DFT results

AlH3(N(CH3)3) adsorbed on Al/Cu-terminated θ-CuAl2(101) by rev-vdW-DF2 (remark: a bond is so stretched that an adsorbate may be little more than its pieces) => shortest bond from adsorbate Al to surface Cu 2.48 Å, shortest bond from adsorbate Al to surface Al 2.82 Å, shortest bond from adsorbate H to surface Al 1.76 Å, Al-N bond length within the adsorbate 2.09 Å, C-N bond length within the adsorbate 1.48 Å, longest Al-H bond length within the adsorbate 1.75 Å